Simulation summary

HSE12s predicts that the (110) surface of VTc (Pm-3m) (8.5 Å film) has a calculated band gap of 0.00 eV. PBEsol predicts that the (010) surface of In4Bi (C2/m) (7.0 Å film) has a calculated band gap of 0.00 eV.